One impact of a neutral 5 eV Cl atom on Si(100)-(2×1), with one F on each dimer atom (incident along the normal, aimed at a point 0.1 Å from the highest Si atom, on a line that passes 0.59 Å from F 1.5 Å above the top and 0.10 Å from Si at the top, slab at 0 K) was studied in r²SCAN+rVV10 on r²SCAN geometries (remark: not checked against measurements; one trajectory, not a mean), where its residual energy change of the relaxed slab with the Cl and everything it emitted, at rest, versus the pristine slab and the isolated projectile equals -2.21 eV.